Compound; Symmetry; Functional; Result
LaMgNiGa2; Imm2; r2SCAN; "mean Bader basin volume V_Bader of La 23.1 Å^3; mean Bader basin volume V_Bader of Mg 6.8 Å^3; mean Bader basin volume V_Bader of Ni 22.0 Å^3; mean Bader basin volume V_Bader of Ga 23.5 Å^3"
Li2TiOsO6; R3, no. 146; r2SCAN; "shortest Os–O bond length 1.88 Å; shortest Ti–O bond length 1.90 Å; shortest Li–O bond length 1.99 Å"